Task: estimate the DFT-PBE result for Si₉H [P3̄m1].
Answer: magnetic moment per atom 0.00 μ_B/atom

Task: estimate the an optimally tuned hybrid (PBE-based, with a spin-orbit correction) result for silver tetrafluoroaurate [I4/mcm].
Answer: theoretical smallest vertical gap minus fundamental gap at the optimally tuned hybrid level 0.00 eV